Mg<sub>2</sub>HgZn<sub>5</sub>Se<sub>8</sub> [P3m1], uniaxial [11-20] strain of -1.5%; HSE06; cell parameter a 4.113 Å; unit-cell edge length c 27.10 Å; density 5.106 g/cm3; average distance from each atom to its closest neighbor 2.495 Å; d<sub>min</sub>(Hg–first shell) 2.621 Å; maximum first-shell bond length around mercury 2.633 Å